| Formula | Method | Remark | E° vs SHE [V] |
|---|---|---|---|
| the aqueous half-reaction [Ru(OH)2(H2O)4]⁺ + e⁻ ⇌ [Ru(OH)2(H2O)4] | ωB97M-V/C-PCM//B3LYP-D4 with no outer waters and a literature proton hydration energy | the same calculation in ωB97M-V/SMD missed its lab check | -0.51 |
| the aqueous half-reaction [CeO(H2O)6]²⁺ + 2 H2O + H⁺ + e⁻ ⇌ [Ce(OH)(H2O)8]²⁺ | ωB97M-V/SMD//B3LYP-D4 with 12 explicit outer waters | the method's mean absolute error on like measurements is 0.19 V | 1.60 |